Cs4HF2Br (Pmmm) by DFT-HSE06 (remark: doubtful: the cell and its end members may not have kept one structure) => energy of mixing ΔE_mix (reference states: Cs4H3Br and Cs4F3Br, both in space group Pmmm) 17.81 meV atom⁻¹
BrCs4FH2 (Pmmm, #47) by DFT (LDA) (remark: doubtful: the cell and its end members may not have kept one structure) => energy of mixing ΔE_mix (reference states: Cs4H3Br and Cs4F3Br, both in space group Pmmm) -12.99 meV atom⁻¹